Simulation summary

According to SOGGA, tetragonal intermetallic Ni8Zn (I4/mmm, #139) (-1% strain applied along the [110] axis) has a net magnetic moment μ of 0.40 μB per atom.

According to PET-OMat-S+D3(BJ) (machine-learned potential), triclinic C20H13Br2N (P-1, #2) has a formation energy per atom of 0.00 eV/atom.

At the DFT-HSE06 level, tetragonal BaEuCu2Se2F2 (P4mm, #99) (+2% biaxial (001) strain at constant perpendicular cell length) shows a largest single-site spin moment (m_max) of 6.722 μB.

According to PET-OMat-S (machine-learned potential), rhombohedral intermetallic W2RuCo3 (R-3m, #166) has a formation energy per atom of 0.09 eV/atom.

According to MACE-MPA-0 (machine-learned potential), monoclinic intermetallic Ir2Cu (P2/m, #10) has a compression modulus of 276 GPa.

At the rev-vdW-DF2 level, rhombohedral LaAuSTe (R-3m, #166) shows a formation energy per atom of -1.27 eV/atom.

According to rev-vdW-DF2, orthorhombic CuC2N3 (Cmcm, #63) has an average volume per atom of 13.4 Å3/atom.

According to GLLB-SC, cubic SrSnO3 (Pm-3m, #221) (biaxially strained by +1.5% in the (111) plane) (remark: doubtful) has a reciprocal of the direction-averaged inverse hole effective mass of 1.375 m₀.